First-principles data

At the rev-vdW-DF2 level, CHCF adsorbed on the Ir(100) surface (remark: this method missed its lab check) shows an adsorption energy (negative if bound) of -4.43 eV and a formation energy (against CH4(g), HF(g) and H2(g)) of 1.49 eV.
According to optB88-vdW//rev-vdW-DF2, Cu(hfac)2 adsorbed on Al/Cu-terminated η2-CuAl(001) (axes b < c < a) (hfac: hexafluoroacetylacetonate) (remark: the same calculation in rev-vdW-DF2 missed its lab check) has an adsorption energy (negative if bound) of -5.73 eV and a formation energy (against Cu(s), H2O(g), CH4(g), HF(g) and H2(g)) of 14.21 eV.
According to RPBE-D3//r2SCAN+rVV10, HNMe2 adsorbed on β-Si3N4(0001) with 6.0 Cl and 6.0 NH per nm² (coverage 0.67 per nm², intact) (remark: not checked against measurements) has an adsorption energy (negative if bound) of -0.29 eV.
At the optB88-vdW//rev-vdW-DF2 level, CH3CH2OH adsorbed on Mo(110) precovered with 2.3 (Cp) per nm² (1.75 nm² cell) (remark: the same calculation in rev-vdW-DF2 missed its lab check on clean surfaces) shows an adsorption energy (negative if bound) of -0.88 eV.
At the RPBE-D3//r2SCAN+rVV10 level, CO adsorption on AlN(0001) with F coverage of three quarters relative to the top Al atoms (non-dissociative adsorption, θ = 1.00 nm⁻²) (remark: not checked against measurements; the slab has an unscreened polarization field; a bond of the surface opens) shows an adsorption energy (negative if bound) of -0.98 eV.
According to HSE06-D3//r2SCAN+rVV10, SiMe3(NMe2) adsorbed on fluorinated bixbyite Y2O3(111), with 9.3 F per nm² (coverage 0.52 per nm², intact) (remark: not checked against measurements; one of several forms of this termination) has an adsorption energy (negative if bound) of -1.07 eV.
According to vdW-DF2, Si(CH3)2[N(CH3)2]2 adsorbed on the bare (111) surface of Pt (non-dissociative adsorption, θ = 0.94 nm⁻²) (remark: the same calculation in r2SCAN+rVV10 missed its lab check) has an adsorption energy (negative if bound) of -1.03 eV.
According to vdW-DF2, TDMAZ on clean Pd(111) (non-dissociative adsorption, θ = 0.95 nm⁻²) (remark: the same calculation in r2SCAN+rVV10 missed its lab check) has an adsorption energy (negative if bound) of -2.04 eV.
At the rev-vdW-DF2 level, atomic I adsorbed on Si-terminated CoSi2(111) precovered with 3.4 (EtCp) per nm² (surface cell area 1.49 nm²) (remark: this method missed its lab check on clean surfaces; the layer has a lower arrangement that the search missed) shows an adsorption energy (negative if bound) of -2.33 eV.
According to rev-vdW-DF2, atomic I adsorbed on Ni/Si-terminated NiSi(111) precovered with 1.9 dmap per nm² (1.54 nm² cell, dmap: 1-dimethylamino-2-propoxide) (remark: this method missed its lab check on clean surfaces; the layer has a lower arrangement that the search missed) has an adsorption energy (negative if bound) of -2.95 eV.
At the optB88-vdW//rev-vdW-DF2 level, one more AlCl adsorbate on a Rh(111) slab preloaded with 9.9 AlCl per nm² (surface cell area 1.01 nm²) (remark: the same calculation in rev-vdW-DF2 missed its lab check on clean surfaces; the layer rearranges into a higher form than its reference, and a lower one may exist) shows an adsorption energy (negative if bound) of -0.98 eV and a change in adsorption energy from the clean surface (positive if weaker) of 2.31 eV.
At the r2SCAN+rVV10//rev-vdW-DF2 level, Al(N(CH3)2)3 adsorbed on Al/Sc-terminated Al3Sc(111) precovered with 2.0 acac per nm² (2.03 nm² cell, acac: acetylacetonate) (remark: the same calculation in rev-vdW-DF2 missed its lab check on clean surfaces; the layer rearranges into a higher form than its reference, and a lower one may exist) shows an adsorption energy (negative if bound) of -1.61 eV and a change in adsorption energy from the clean surface (positive if weaker) of 0.52 eV.